Task: estimate the RPBE//rev-vdW-DF2 result for SiH4 adsorbed on Si-terminated tetragonal MoSi2(112) precovered with 9.7 CO per nm² (1.24 nm² cell) (remark: the same calculation in rev-vdW-DF2 missed its lab check on clean surfaces; the surface itself rearranges; an adsorbed state may be short-lived; the layer has a lower arrangement that the search missed; may include a further rebuilding of the surface).
Answer: adsorbate binding energy (negative = attractive) 0.30 eV and coverage-induced change in adsorption energy from the clean surface (positive if weaker) 0.19 eV

Q: What does RPBE//rev-vdW-DF2 give for (CH₃)₃CNH₂ on the COD-covered Ru(0001) surface (1.3 COD nm⁻²) (1.59 nm² cell, cod: 1,5-cyclooctadiene) (remark: the same calculation in rev-vdW-DF2 missed its lab check on clean surfaces)?
A: The adsorbate binding energy (negative = attractive) is 0.03 eV.

Task: estimate the vdW-DF2 result for Ti(OiPr)4 adsorbed on bare Pd(111) (molecular adsorption, coverage 0.61 nm⁻²) (remark: the same calculation in r2SCAN+rVV10 missed its lab check).
Answer: electronic adsorption energy ΔE_ads, exothermic negative -1.40 eV

Q: What does RPBE//rev-vdW-DF2 give for O-precovered Rh(111) (9.9 O per nm²) with adsorbed RhF₆ (slab cell with a surface area of 1.01 nm²) (remark: the same calculation in rev-vdW-DF2 missed its lab check on clean surfaces; the layer rearranges into a higher form than its reference, and a lower one may exist; the search may have missed a lower arrangement of the layer)?
A: The adsorbate binding energy (negative = attractive) is -1.13 eV and the coverage-induced change in adsorption energy from the clean surface (positive if weaker) is 1.93 eV.